rev-vdW-DF2 predicts that the reaction Rh(CH2CHCHCH2)(Cp)* → Rh(CH2CHCCH2)(Cp)* + H* on Rh(111) (remark: this method missed its lab check; an adsorbate's ring lies on the surface, and has nearly left its metal) has an E_a from the adsorbed reactant of 0.65 eV.
rev-vdW-DF2 predicts that the dissociation of adsorbed IrF6 into adsorbed IrF5 and F on CO-precovered Ir(211) (7.3 CO per nm²) (1.09 nm² surface supercell) (remark: this method missed its lab check on clean surfaces' barriers; the layer has a lower arrangement that the search missed; the barrier may be too high, as the path starts above the reactants' lowest state; the layer rearranges into a higher form than its reference, and a lower one may exist) has an E_a from the adsorbed reactant of 0.66 eV.
optB88-vdW//rev-vdW-DF2 predicts that the reaction H2O* → OH* + H* on Ru(10-15) precovered with 1.2 DMPD per nm² (1.69 nm² cell, dmpd: 2,4-dimethylpentadienyl) (remark: the same calculation in rev-vdW-DF2 missed its lab check on clean surfaces' barriers) has an E_a from the adsorbed reactant of 0.62 eV and an activation barrier for the back reaction starting from separately adsorbed products of 1.42 eV.
r²SCAN+rVV10//rev-vdW-DF2 predicts that the dissociation of adsorbed (CH3)2NNH2 into adsorbed CH3N(CH2)NH2 and H on PF3-precovered Mo(110) (3.6 PF3 per nm²) (1.12 nm² surface supercell) (remark: the same calculation in rev-vdW-DF2 missed its lab check on clean surfaces' barriers) has an E_a from the adsorbed reactant of 0.66 eV and an E_TS(covered) − E_TS(clean), both relative to the gas phase of -0.28 eV.
rev-vdW-DF2 predicts that the elementary step SiCl2N(CH3)2* → N(CH3)2* + SiCl2* over (Ni,Si)-terminated NiSi(010) indexed with b < a < c (remark: this method missed its lab check) has an E_a from the adsorbed reactant of 0.48 eV.
rev-vdW-DF2 predicts that the reaction Ni(tmeda)Cl2* → Ni(CH3N(CH2)CH2CH2N(CH3)CH3)Cl2* + H* on Al-terminated NiAl(100) (tmeda: tetramethylethylenediamine) (remark: this method missed its lab check; the program warned about an electronic state; the barrier may be far too high, as the path may not begin at the reactant's lowest pose; it probably has a faster way to split) has an E_a from the adsorbed reactant of 1.60 eV and an energy of the activated complex relative to the reactant in the gas phase of -3.61 eV.
optB88-vdW//rev-vdW-DF2 predicts that the reaction Ni(CH2CHCH2)(Cp)* → Ni(CH2CHCH2)* + (Cp)* on Ni-terminated δ-Ni2Si(100) (axes b < a < c) precovered with 22.9 Ni per nm² (1.05 nm² surface supercell) (remark: the same calculation in rev-vdW-DF2 missed its lab check on clean surfaces' barriers; an adsorbate's ring lies on the surface, and has nearly left its metal; an adsorbed state may be short-lived; the program warned about an electronic state) has an E_a from the adsorbed reactant of 0.26 eV.
optB88-vdW//rev-vdW-DF2 predicts that the reaction Al(N(CH3)2)(Cp)* → Al(N(CH3)2)* + (Cp)* on Al/Cu-terminated η2-CuAl(001) (axes b < c < a) (remark: the same calculation in rev-vdW-DF2 missed its lab check) has an E_a from the adsorbed reactant of 0.53 eV.
optB88-vdW//rev-vdW-DF2 gives the reaction Cu(iPr-amd)* → Cu* + iPr-amd* on Al-terminated θ-CuAl2(001) precovered with 1.1 iPr-amd per nm² (1.83 nm² cell, iPr-amd: N,N'-diisopropylacetamidinate) (remark: the same calculation in rev-vdW-DF2 missed its lab check on clean surfaces' barriers; the barrier may be too high, as the path starts above the reactants' lowest state; the saddle has no imaginary mode on a rigid slab; the surface itself rearranges; the layer rearranges into a higher form than its reference, and a lower one may exist) an E_a from the adsorbed reactant of 1.01 eV, an energy of the activated complex relative to the reactant in the gas phase of -3.66 eV and an E_TS(covered) − E_TS(clean), both relative to the gas phase of 0.20 eV.